According to SevenNet-l3i5 (machine-learned potential), orthorhombic Ag3CuAl2 in Amm2 has a bulk modulus of 101 GPa. According to r²SCAN, tetragonal Sc2AuIn in P4/mmm has a bulk modulus of 88 GPa. At the MACE-MPA-0 (machine-learned potential) level, rhombohedral Cu3In2Sn3 in R-3m shows a bulk modulus of 56 GPa. According to MACE-MPA-0 (machine-learned potential), cubic MgZr3As in Pm-3m has a bulk modulus of 80 GPa. At the GGA-PBEsol level, tetragonal LiSr2RuO6 in I4/m (remark: doubtful) shows a bulk modulus of 97 GPa. At the GGA-PBEsol level, cubic USn3 in Pm-3m (remark: not the ground state) shows a bulk modulus of 82 GPa. At the SevenNet-0+D3(BJ) (machine-learned potential) level, monoclinic ordered Hf0.5Zr0.5S1.5Se0.5 in Pm shows a bulk modulus of 42 GPa. At the rev-vdW-DF2 level, trigonal SrAt2 in P-3m1 shows a bulk modulus of 11 GPa. At the PET-OMat-S (machine-learned potential) level, tetragonal NbCo3Zn2 in P4/mmm shows a bulk modulus of 159 GPa. At the r²SCAN+D3(BJ) level, rhombohedral Sb2S2Se in R-3m shows a bulk modulus of 37 GPa. At the PET-OMat-S (machine-learned potential) level, triclinic Cu2ZnGeS3Te in P1 (P1 ordering, 42% unlike pairs) shows a bulk modulus of 62 GPa. According to rev-vdW-DF2, CdI2-type NiO2 has a bulk modulus of 74 GPa. According to r²SCAN, cubic Pd3Al in Pm-3m has a bulk modulus of 184 GPa. According to PET-OMat-S (machine-learned potential), tetragonal MnTiMoCo in P4mm has a bulk modulus of 154 GPa. At the GFN1-xTB (tight binding) level, monoclinic Pb5Se5O in C2/m shows a bulk modulus of 71 GPa. According to MACE-MPA-0 (machine-learned potential), tetragonal Zr4Ag3Au5 in I4mm has a bulk modulus of 109 GPa.